Calculated properties

Q: What does r2SCAN+rVV10 give for Mn at an interstitial site in indium antimonide-I?
A: The distance between Mn and its nearest neighbor Sb in the +2 charge state is 2.82 Å.

Q: What does r2SCAN on HSE06 geometries give for a defect pair of Nb replacing Zr and C replacing O in m-zirconia (defect charge 0, S = 1/2, O position (4 × Zr, d_avg = 2.21 Å), ~C1 point symmetry) (remark: this charge is never the stable one)?
A: The total net spin on carbon atoms is 0.68 electrons, the total net spin on niobium atoms is -0.01 electrons, the total net spin on oxygen atoms is 0.22 electrons and the total net spin on zirconium atoms is 0.11 electrons.

Q: What does PBEsol on HSE06 geometries give for a defect pair of Li replacing Ga and Al replacing Ga in beta-gallium oxide [C2/m] (charge +1, spin 3/2, on the Ga site with 4 O at a mean 1.84 Å and the Ga site with 6 O at a mean 2.00 Å, about C1 symmetry, nucleus: O with 3 Ga at 1.85 to 2.01 Å, 4.93 Å from the atom with the most spin) (remark: the ground state is unsure)?
A: The isotropic part of the ¹⁷O hyperfine tensor is -9.10 MHz, the anisotropic part b of the ¹⁷O hyperfine interaction (A∥ = a_iso + 2b) is -10.9 MHz, the ¹⁷O CQ is 2.15 MHz and the integrated spin magnetization in the atom's Voronoi volume is 0.202 electrons.

Q: What does HISS give for C on Si's site next to interstitial H in alpha-quartz SiO2 [P3221] (net spin 1 μB at charge 0 and 0 μB at charge -1, in a metastable form at charge 0) (remark: one charge is never the lowest (negative U); such values missed their lab check)?
A: The structural relaxation energy of the q = 0 state from the atomic positions of the q = -1 state is 2.53 eV, the HR factor, q = 0, starting at the q = -1 geometry is 20, the effective vibrational quantum ħΩ at charge 0 along the generalized coordinate Q between charge states 0 and -1 is 124 meV, the structural relaxation energy of the q = -1 state from the atomic positions of the q = 0 state is 3.24 eV, the HR factor, q = -1, starting at the q = 0 geometry is 31 and the effective vibrational quantum ħΩ at charge -1 along the generalized coordinate Q between charge states 0 and -1 is 103 meV.